Within r²SCAN+rVV10, SrBi2Sb [P4/mmm] is found to have a principal component of the electric field gradient at the strontium site of 1.42 ×10²¹ V/m², an asymmetry parameter η of the Sr EFG tensor of 0.00, a magnitude of e²qQ/h at the Sr site of 10.5 MHz, a frequency of the uppermost Sr NQR line of 1.74 MHz, a principal component of the electric field gradient at the bismuth site of 50.3 ×10²¹ V/m² and an asymmetry parameter η of the Bi EFG tensor of 0.12. Within r²SCAN+rVV10, trigonal C12H24Br8Fe3N24 [P-3, no. 147] is found to have a magnetization M of 0.0 μB/atom. triclinic C18H10N2O [P-1, no. 2] was studied in r²SCAN+rVV10, where its nearest-neighbour C–H distance equals 1.08 angstrom, its nearest-neighbour C–N distance equals 1.16 angstrom, its nearest-neighbour C–O distance equals 1.35 angstrom and its nearest-neighbour C–C distance equals 1.36 angstrom. tetragonal Sr2CaPd4Sn3 [P-4m2, no. 115] was studied in r²SCAN, where its spectral width of the hyperbolic regime equals 0.00 eV and its ⟨ε2^inter⟩ (800–2500 nm) equals 33. rhombohedral ordered Na0.5Li0.5MnBr3 [R3, no. 146] was studied in r²SCAN+U+rVV10, where its average electron effective mass equals 1.70 m0. monoclinic KUI6 [C2/m, no. 12] was studied in r²SCAN+rVV10, where its E_hull equals 20 meV per atom, its cohesive energy (E_coh) equals 3.05 eV per atom, its volumetric mass density equals 4.69 g/cc and its DFT+SOC formation energy equals -1.108 eV per atom. Within r²SCAN, trigonal ZnNbF6 [P312, no. 149] is found to have a magnetization M of 0.0 μB/atom. Within r²SCAN, La2RuCu3Ge4 [P-4m2] is found to have a ρλ along the worst axis of 28.8 ×10⁻¹⁶ Ω m². rhombohedral W7Mn [R-3m, no. 166] was studied in r²SCAN, where its N_5d(EF) of W in states/(eV·W atom) equals 0.37 and its N_3d(EF) of Mn in states/(eV·Mn atom) equals 0.64. rhombohedral Ba7Ru4O15Br2 [R-3m, no. 166] was studied in r²SCAN, where its bulk-to-shear modulus ratio equals 2.21, its longitudinal speed of sound equals 4.22 km s⁻¹, its transverse acoustic velocity equals 2.24 km s⁻¹, its average sound speed v_avg equals 2.50 km s⁻¹, its θ_Debye equals 282 K and its minimum lattice thermal conductivity equals 0.69 W/m-K. K2Ba(SO4)2 [R-3m] was studied in r²SCAN, where its hole effective mass mh* in the (001) plane equals 8.0 m0 and its m*h,∥c equals 21 m0. Within r²SCAN, trigonal lead perrhenate [P31m, no. 157] is found to have a hole effective mass mh* in the (001) plane of 9.9 m0 and a m*h,∥c of 1.7 m0. Within r²SCAN, tetragonal TaRh2Pt [P4/mmm, no. 123] is found to have a reflectivity at 450 nm of 60 %, a reflectivity at 550 nm of 62 %, a reflectivity at 633 nm of 59 % and a reflectivity at 650 nm of 57 %. Within r²SCAN, tetragonal La3Al2O7 [I4/mmm, no. 139] is found to have an average net Bader charge per La atom of 1.94 e, an average net Bader charge per Al atom of 2.59 e and an average net Bader charge per O atom of -1.57 e. LaYNi4Sn2 [P-6m2] was studied in r²SCAN (remark: metallic, and in good metals electrons carry most of the heat), where its bulk-to-shear modulus ratio equals 2.16, its longitudinal speed of sound equals 4.14 km s⁻¹, its transverse acoustic velocity equals 2.22 km s⁻¹, its average sound speed v_avg equals 2.48 km s⁻¹, its θ_Debye equals 277 K and its minimum lattice thermal conductivity equals 0.67 W/m-K. Within r²SCAN+U, triclinic LuFe2O4 [P1, no. 1] is found to have a formation energy from the elements of -2.4 eV per atom.